PBEsol on HSE06 geometries predicts that vanadium substituting for Si in alpha-quartz SiO₂ (spin-1/2 center with charge 0 and roughly C2 symmetry) has a net spin on all the O atoms of 0.10 electrons, a net spin on all the Si atoms of 0.02 electrons and a net spin on all the V atoms of 0.88 electrons.